The etch step CH2F2(g) → CH2F (on 1 O and 1 Sn) + F (on 1 Sn) (CH2F2 breaking its C-F bond) on bare (110) surface of rutile SnO<sub>2</sub> (computational cell spanning 1.29 nm² in the surface plane) was studied in HSE06-D3(BJ)//r2SCAN+rVV10 (remark: sensitive to the slab's thickness), where its calculated E<sub>g</sub> of the thin slab before reaction, surface states included equals 2.39 eV, its energy of the highest occupied state of the initial slab, referenced to vacuum equals -8.66 eV, its lowest unoccupied orbital energy of the initial slab on the absolute vacuum scale equals -6.28 eV, its calculated HOMO–LUMO gap of the thin slab at the transition state, including surface states equals 2.44 eV and its calculated electronic gap of the thin slab model with surface-bound products, counting surface states equals 2.44 eV.
Within HISS, a Ta<sub>i</sub> center in beta-Si<sub>3</sub>N<sub>4</sub> (net spin moment: 2 μB for charge +1, 1 μB for charge 0) (remark: this method missed its lab check) is found to have an ε(1+/0) − E<sub>v</sub> of 4.47 eV and an E<sub>c</sub> − ε(1+/0) of 2.16 eV.
An O atom (neighbours Ga at 1.92 Å (which has 5 O), In at 2.08 Å (4 O), Zn at 2.09 Å (5 O), In at 2.22 Å (6 O)) in amorphous multicomponent oxide with In, Ga and Zn cations in a mole ratio of 3:1:1 (pristine structure from quench run 8) was studied in r2SCAN ΔSCF (remark: not checked against measurements; a learned potential made the glass), where its core-electron binding energy shift ΔCEBE of O 1s from the O mean in the defect-free film equals 0.61 eV.
the surface reaction NbF<sub>5</sub>_ad → NbF<sub>4</sub>_ad + F_ad on Si-terminated NbSi<sub>2</sub>(10-12) in the presence of 16.9 coadsorbed Nb per nm² (1.53 nm² of surface per periodic cell) was studied in RPBE//rev-vdW-DF2 (remark: the surface itself rearranges; the layer rearranges into a lower form than its reference; the layer is metastable; only an estimate, as no saddle converged), where its E<sub>a</sub>,app (from the gas-phase reactant) equals -3.40 eV and its transition-state energy relative to that on the clean surface, both referenced to the gas phase equals -4.03 eV.
Within rev-vdW-DF2, Ir(100) with adsorbed CCHCC(O)CH2CH2CC is found to have a sum of net atomic Bader charges over the adsorbate of -1.23 e, a work function change upon adsorption at one adsorbate per 1.19 nm² of -0.84 eV and a largest harmonic frequency of the adsorbed species of 3036 cm⁻¹.
Within rev-vdW-DF2, atomic Al adsorbed on Al/Rh-terminated RhAl(110) precovered with 4.0 Cl per nm² (1.01 nm² of surface per periodic cell) (remark: the layer rearranges into a higher form than its reference, and a lower one may exist; an adsorbed state may be short-lived) is found to have a sum of net atomic Bader charges over the adsorbate of 1.11 e, a Δφ on adsorption of -0.16 eV and a largest harmonic frequency of the adsorbed species of 298 cm⁻¹.
Within r2SCAN with a full core hole, an O atom (neighbours Ga at 1.89 Å (which has 4 O), Ga at 1.91 Å (4 O), Zn at 1.95 Å (4 O); 2.12 Å from the defect) at an O vacancy (charge +2; the missing O was bonded to 2 In and 1 Ga; nearest metals Ga at 2.0 Å, In at 2.4 Å, Zn at 2.8 Å, Ga at 2.8 Å and In at 2.8 Å) in amorphous InGaZnO4 of low density (4.75 g/cm³) (1 eV broadening, energy scale calibrated to ZnO's measured peak) (remark: not checked against measurements; a learned potential made the glass; includes a lasting rearrangement of the glass) is found to have an O K-edge absorption cross section at the 1st of 3 peaks of 1.09 Mb, a σ<sub>abs</sub> at O K-edge peak 2 of 3 of 0.96 Mb and a σ<sub>abs</sub> at the 3rd of 3 O K-edge peaks of 0.45 Mb.
The band of the twist of CH2 bonded to C and three Ru (mixed with the rock of CH3 bonded to C; 2 modes per cell) at the reacting site after the step ZnEt* → Zn* + Et* (earlier: ZnEt2 dissociates at its bond to Et) on bare Ru(0001) surface (cell covering 1.0 square nanometres) was studied in r2SCAN+rVV10 (remark: not checked against measurements; the product may have lower forms), where its surface-normal component of the infrared intensity per cell equals 0.0 km/mol.
the surface reaction SiHBr<sub>3</sub>_ads → SiBr<sub>3</sub>_ads + H_ads on tetragonal MoSi<sub>2</sub>(110) terminated by both Mo and Si atoms was studied in optB88-vdW//rev-vdW-DF2 (remark: the same calculation in rev-vdW-DF2 missed its lab check; it probably has a faster way to split; the saddle is mainly another motion than the bond's breaking), where its activation energy from the adsorbed reactant equals 0.37 eV and its E<sub>a</sub>,app (from the gas-phase reactant) equals -2.06 eV.
Within transition-state theory on r2SCAN+rVV10 with PBEsol's prefactor, one adsorbed Ag atom on an Rh(111) substrate (remark: this method missed its lab check on barriers; the slab's magnetism may be an artefact; only a scale, as the barrier is under 3 kT) is found to have a hopping rate per path in the easiest direction at 100 °C of 8.9e+10 s⁻¹, a hopping rate per path in the easiest direction at 250 °C of 1.9e+11 s⁻¹ and a hopping rate per path in the easiest direction at 400 °C of 2.9e+11 s⁻¹.
Within HSE06, Ag on Si's site in 4H-SiC in P63mc (4H polytype, charge -1, spin 1, on the hexagonal site of Si, about C3v symmetry, nucleus: C with 4 Si at 1.88 to 1.89 Å, 2.91 Å from the atom with the most spin, mean of 3 alike) is found to have a principal ¹³C hyperfine coupling constant of smallest magnitude of 2.47 MHz, an A(¹³C) principal value (second largest in magnitude) of 2.58 MHz, a largest-magnitude principal component of the carbon-13 HFC tensor of 5.80 MHz and a core-polarization contribution to the ¹³C isotropic hyperfine coupling constant of -1.01 MHz.
Within PBEsol + Landauer transport, Mo substituted on the Cu site at the (211) twin boundary in CuAl<sub>2</sub> (θ phase) (solute coverage of 2.71 nm⁻²) (remark: the same calculation in r2SCAN missed its lab check on pure metals' clean boundaries; may include another fault beside the boundary; may not be converged) is found to have a RA_doped − RA_clean of 0.251 fΩ m², an area-normalized resistance of 1.12 fΩ m², an electron reflection coefficient R (mean) of 52.4 % and a Landauer conductance per unit area of 0.4691 ×10¹⁵ S/m².
Within rev-vdW-DF2 with HSE06 band edges, a Sc<sub>Cd</sub> center in hexagonal CdS (atoms exchanged with reservoirs of the pure elements) (remark: not checked against measurements) is found to have a formation energy ΔE<sub>f</sub> with the Fermi level at the center of the bandgap of -2.97 eV and a most stable charge state with the Fermi level at midgap of 1 e.
Within r2SCAN, a Ga atom (with a share of the trapped electrons; neighbours O at 1.84, 1.89 and 1.90 Å; nearest metal Ga at 2.50 Å; 1.58 Å from the defect) at an O vacancy with one H 2.2 Å away (charge -1; as H on metal; the missing O was bonded to 3 Ga; the metals nearest to the vacant site are Ga at 1.6 Å, Ga at 1.6 Å, Ga at 2.5 Å, Ga at 3.2 Å and Ga at 3.3 Å) in amorphous In-Ga-Zn oxide (In:Ga:Zn = 1:3:2) (remark: a learned potential made the glass; metals trap two of the electrons, and in HSE06 such forms are almost never as stable as charge +1) is found to have an excess s-electron population in the atomic sphere over that of the same atom in the absence of the defect of 0.06.
BH<sub>3</sub>(ads) on Mo(321) with an initial acetylacetonate coverage of 1.8 per nm² (1.67 nm² cell, acac: acetylacetonate) was studied in rev-vdW-DF2 (remark: this method missed its lab check on clean surfaces; the layer has a lower arrangement that the search missed), where its E<sub>ad</sub> (negative = bound) equals -3.02 eV.
Within HSE06 ΔSCF on r2SCAN+rVV10 geometries, a Cl atom (in Cl3Si; bonded to Si; Cl-Si 2.06 Å; one of 2 alike) of the adsorbed product of the step Si2Cl6 → SiCl3* + SiCl3* (SiCl3 = trichlorosilyl) on bare InP (110) substrate (surface concentration Γ = 0.68 nm⁻²) (remark: not checked against measurements; the product may have lower forms) is found to have an E<sub>B</sub>(Cl 2p3/2) − E<sub>B</sub>(Cl 2p3/2, Cl bonded to Si in Si<sub>2</sub>Cl<sub>6</sub> gas) of -2.17 eV.